Simulation summary

Calculations on a nanosheet of Ga1 In1 S1 Se1 (double layer, interlayer rotation 180°, Se at the Ga top site) with PBE+D3(BJ) yield a conduction band minimum below the vacuum level of 4.67 eV. Calculations on a nanosheet of platinum(IV) sulfide (180°-twisted bilayer with S directly above non-interfacial S) with DFT (PBE) (remark: doubtful) yield a conduction band minimum below the vacuum level of 4.64 eV. With HSE03, we obtain for a nanosheet of C1 S1 Si1 Sn1 (two monolayers in the same orientation, tin above tin) (remark: doubtful) a conduction band minimum below the vacuum level of 3.43 eV. Calculations on a nanosheet of Ga2 Se1 Te1 (double layer, interlayer rotation 180°, Te at the Ga top site) with DFT-LDA (remark: doubtful) yield a conduction band minimum below the vacuum level of 4.77 eV.